| compound | system | method | remark | result |
|---|---|---|---|---|
| Be diffusion along the coincident-site Rh(111)/Al2O3(0001) heterointerface (Al-terminated α-Al2O3) | matched at 3:1 surface cells, rotated by 30°, Al2O3 strained by -2.2% and -2.2% | RPBE | the same calculation in r2SCAN missed its lab check; an idealized interface; the cell's two interfaces act on each other across the thin layer | segregation energy from the Rh lattice interior, most stable bulk site as reference (negative = stable segregation) -1.78 eV |
| S at the Σ9 (114)[1-10] symmetric tilt grain boundary in fcc Rh | 0.82 solute atoms per nm² | PBEsol | the same calculation in r2SCAN missed its lab check | minimum segregation energy over all sites, relative to the most stable bulk Rh site (negative if bound) -0.95 eV |